{"formula": "c-Si", "case": "carbon–chlorine complex (C(Si)–Cl(i)), μ_tot(q = +1) = 0 μB, μ_tot(q = 0) = 1 μB", "xc": "r²SCAN", "remark": "such energies were too low in their lab check", "vertical photoionization energy for electron emission from charge state 0 [eV]": 0.34, "E_em^vert (h⁺ capture, initial q = 0) [eV]": 0.44}
{"formula": "cubic Y2O3", "sg": "Ia-3", "case": "Ge on Y's site, on the Y site with 6 O neighbours at a mean 2.28 Å, net spin 1 μB at charge -2 and 0 μB at charge -3", "xc": "DD-r2SCAN", "remark": "such values missed their lab check", "vertical photoionization energy for electron emission from charge state -3 [eV]": 1.65}
{"formula": "monoclinic HfO2", "sg": "P21/c", "case": "interstitial Ni, net spin 1 μB at charge +3 and 0 μB at charge +2", "xc": "HISS", "remark": "the host also self-traps holes; such values missed their lab check", "vertical photoionization energy for hole emission from charge state +3 [eV]": 1.77}
{"formula": "cassiterite (SnO2)", "case": "carbon on the oxygen site (C(O)), net magnetization 0 μB (q = +4), 1 μB (q = +3), metastable geometry for q = +3", "xc": "HSE06", "remark": "it has rearranged away from the named sites; one charge is never the lowest (negative U); the same atoms are lower as another defect; an unsure charge correction; such energies were too low in their lab check", "vertical photoionization energy for electron emission from charge state +3 [eV]": 1.45, "E_em^vert (h⁺ capture, initial q = +3) [eV]": 1.42}
{"formula": "beta-Si3N4", "case": "boron–oxygen complex (B(Si)–O(N)), N site with Si coordination number 3 and average bond distance 1.74 Å, supercell moment 1 μB for charge -1, 0 μB for charge -2, metastable atomic arrangement for charge -1", "xc": "r²SCAN", "remark": "one charge is never the lowest (negative U); the pair isn't bound at some charges; such energies were too low in their lab check", "vertical photoionization energy for electron emission from charge state -2 [eV]": 3.15, "E_em^vert (h⁺ capture, initial q = -2) [eV]": 1.84}
{"formula": "monoclinic ZrO2", "sg": "P2_1/c, no. 14", "case": "silver on the zirconium site (Ag(Zr)), μ_tot(q = +1) = 0 μB, μ_tot(q = 0) = 1 μB", "xc": "r²SCAN", "remark": "the same atoms are lower as another defect; the spin is unsure; one charge is never the lowest (negative U); the host also self-traps holes; such energies were too low in their lab check", "vertical photoionization energy for hole emission from charge state +1 [eV]": 2.33}
{"formula": "C", "sg": "Fd-3m, no. 227", "case": "sulfur on a lattice site (S(C)), μ_tot(q = 0) = 0 μB, μ_tot(q = -1) = 1 μB", "xc": "HISS", "remark": "such values missed their lab check", "vertical photoionization energy for electron emission from charge state -1 [eV]": 0.53, "E_em^vert (h⁺ capture, initial q = -1) [eV]": 5.49}
{"formula": "rutile TiO2", "case": "rhodium on the titanium site (Rh(Ti)), μ_tot(q = +2) = 3 μB, μ_tot(q = +1) = 2 μB", "xc": "HISS", "remark": "depends on the cell's size; the host also self-traps holes; such values missed their lab check", "vertical photoionization energy for hole emission from charge state +2 [eV]": 1.56}
{"formula": "alpha-quartz SiO2", "sg": "P3_221, no. 154", "case": "boron–phosphorus complex (B(Si)–P(Si)), net magnetization 1 μB (q = -1), 0 μB (q = -2), metastable geometry for q = -1", "xc": "HISS", "remark": "one charge is never the lowest (negative U); the pair isn't bound at some charges; such values missed their lab check", "vertical photoionization energy for electron emission from charge state -2 [eV]": 5.52, "E_em^vert (h⁺ capture, initial q = -2) [eV]": 3.45}
{"formula": "alpha-Al2O3", "sg": "R-3c", "case": "Te on O's site, net spin 1 μB at charge -1 and 0 μB at charge -2", "xc": "HSE06", "remark": "one charge is never the lowest (negative U); such energies were too low in their lab check", "vertical photoionization energy for electron emission from charge state -2 [eV]": 2.31, "E_em^vert (h⁺ capture, initial q = -2) [eV]": 5.80}
{"formula": "wurtzite BeO", "sg": "P6_3mc, no. 186", "case": "boron on the beryllium site (B(Be)), net magnetization 0 μB (q = -3), 1 μB (q = -4), metastable geometry for q = -3", "xc": "HISS", "remark": "the same atoms are lower as another defect; an unsure charge correction; such values missed their lab check", "vertical photoionization energy for electron emission from charge state -4 [eV]": 3.46, "E_em^vert (h⁺ capture, initial q = -4) [eV]": 7.38}
{"formula": "2H-AlN", "case": "osmium on the aluminum site (Os(Al)), μ_tot(q = -2) = 3 μB, μ_tot(q = -3) = 2 μB", "xc": "HISS", "remark": "such values missed their lab check", "vertical photoionization energy for electron emission from charge state -3 [eV]": 1.61, "E_em^vert (h⁺ capture, initial q = -3) [eV]": 5.00}